Task: estimate the PBEsol result for Si: silicon with 1 C, 2 O and 1 H added, and 1 Si removed, structure 50e433.
Answer: energy referenced to the starting point -0.45 eV

Task: estimate the r²SCAN result for HfO2: the (−111) surface of monoclinic HfO2 with 3 F, 1 O and 2 H added, structure f59f0e.
Answer: energy referenced to the starting point -1.29 eV

Task: estimate the PBEsol result for SiC: 4H-SiC with 1 Al and 2 C added, and 2 Si removed, in charge state −1, structure 1fa812.
Answer: energy referenced to the starting point -4.22 eV

Q: What does PBEsol give for SiO2: α-quartz with 1 O and 3 H added, and 1 Si removed, structure 020fbe?
A: The energy referenced to the starting point is -9.78 eV.

Task: estimate the PBEsol result for GaN: GaN with 1 C added and 2 N removed, in charge state −1, structure 9bb07c.
Answer: energy referenced to the starting point -4.40 eV